Crystal & System & Method & Remark & Oxygen-17 quadrupolar coupling C_Q [MHz] \\
\hline
a-InGaZnO$_{4}$ (low density, 5.53 g/cc) & O atom (bonded to 1 In, 1 Ga and 1 Zn at 1.81 to 2.10 Å) (the higher in coupling of 2 such), defect-free, quenched sample 1 & LAK on r2SCAN geometries & such values missed their lab check; a learned potential made the glass & 4.62 \\